| Formula | System | Theory | Remark | Relative stability of substitutional Nb (energy above the lowest-energy Nb state there) [eV] | Energy of the Nb–vacancy pair on the Ru lattice sites above the Nb ground-state configuration there [eV] |
|---|---|---|---|---|---|
| Nb diffusion along the coincidence interface of Ru(0001) with Ti-terminated TiN(111) | matched at 16:13 surface cells, rotated by 13.9°, TiN strained by 0.3% and 0.3% | RPBE | the same calculation in r2SCAN missed its lab check; an idealized interface | 0.00 | 1.50 |